Simulation summary

According to transition-state theory on r2SCAN+rVV10, the reaction Cl* + HfCp(NMe2)3 → NMe2* + Hf(C5H5)Cl(NMe2)2 (HfCp(NMe2)3 = (cyclopentadienyl)tris(dimethylamido)hafnium) on HfO2(-111) (monoclinic, chlorinated, terminal Cl 2.3/nm², bridging Cl 6.9/nm²) (1.31 nm² surface unit cell, gas-phase pressure of 10 Pa) (remark: not checked against measurements; includes the strain of a crowded layer) has a Arrhenius activation energy of desorption of the gaseous product (250 °C) of 0.61 eV, a log10 of the prefactor of desorption of the gaseous product in s⁻¹ (250 °C) of 18.0 and a log10 of the rate constant of desorption of the gaseous product in s⁻¹ (250 °C) of 12.1.